According to HSE06 on r2SCAN geometries, an In atom (bonded to 5 O; 3.77 Å from the defect) at an O vacancy holding two H (charge +2; as one H on metal and a hydroxyl; the missing O was bonded to 2 In and 2 Ga; nearest metals Ga at 2.0 Å, In at 2.2 Å, Ga at 2.2 Å, In at 2.7 Å and Ga at 3.4 Å) in amorphous indium gallium oxide with an atomic In:Ga ratio of 3:1 (remark: such values missed their lab check, which had only other elements; a learned potential made the glass; the sign means little, as η is near 1) has a quadrupole coupling constant C_Q of ¹¹⁵In of 227 MHz. According to PBEsol ΔSCF on HSE06 geometries, an O atom (bonded to 1 Al at 1.81 Å, 1 Ga at 1.89 Å and 1 Zn at 1.95 Å; 3.0 Å from the defect's centre; 0.2 Å into the amorphous InGa3Zn2O8 from the interface) at interstitial H (charge +1; 0.7 Å into the amorphous InGa3Zn2O8 from the interface) in a stack of a-Al2O3-coated a-InGa3Zn2O8 (remark: atoms' shifts narrowly missed their lab check; one small model of the interface; includes a wider rearrangement of the stack) has an O 1s binding energy shift relative to the average inside the defect-free amorphous InGa3Zn2O8 of 0.91 eV, an O 1s initial-state shift with respect to the average binding energy in the interior of the amorphous InGa3Zn2O8 without the defect of 0.48 eV and a final-state term in ΔEB(O 1s), taking the interior mean of the defect-free amorphous InGa3Zn2O8 as zero of 0.43 eV. According to rev-vdW-DF2//r2SCAN+rVV10, the reaction [C4H9S]* + HfCpCl3 → Cl* + [C4H9S]Hf(C5H5)Cl2 (HfCpCl3 = trichloro(cyclopentadienyl)hafnium) at a full inhibitor layer of butanethiol (bound by BuSH → C4H9S* + ½ H2; 6.1 per nm²) on bare Cu(111) surface (1.48 nm² cell) (remark: not checked against measurements; a surface atom is drawn up, over an unknown barrier; an inhibitor lifts off the surface, over an unknown barrier; from a constrained structure, not a true saddle) has an energy of the transition state with respect to the separated reactants of 2.73 eV and an ETS − EIS, with the adsorbed state as initial state (IS) of 3.08 eV. At the transition-state theory on HSE06-D3(BJ)//r2SCAN+rVV10 level, the reaction O-[C3H9Si]* + HfCl4 → O-HfCl3* + [C3H9Si]Cl at a full inhibitor layer of (dimethylamino)trimethylsilane (bound by SiMe3(NMe2) + H* → SiC3H9* + C2H7N; 3.4 per nm²), less one molecule per cell, on amorphous TiO2 surface with an OH density of 4.1 nm⁻² (1.46 nm² cell, gas at 10 Pa) (remark: not checked against measurements; one patch of a glass that a learned potential made; with estimated vibrations) shows a common logarithm of the net per-site reaction rate in s⁻¹ at 150 °C, competition from other reactions ignored of -8.5, a common logarithm of the net per-site reaction rate in s⁻¹ at 250 °C, competition from other reactions ignored of -4.4 and a common logarithm of the net per-site reaction rate in s⁻¹ at 350 °C, competition from other reactions ignored of -1.6.